Cs₂SeI₄ (I4/mmm), +3% biaxial strain in the (001) plane, other dimensions held by r²SCAN → mean distance to the nearest neighbour 3.179 Å, shortest distance from Cs to its first shell of neighbours 4.029 Å, longest distance from Cs to its first shell of neighbours 4.029 Å
Li₃HF₂ (Immm) by PBEsol → shear modulus (Hill average) 48.74 GPa, Young's modulus (Hill average) 114.5 GPa, Poisson's ratio (Hill average) 0.175, longitudinal speed of sound in a polycrystal 7.748 km/s, transverse speed of sound in a polycrystal 4.862 km/s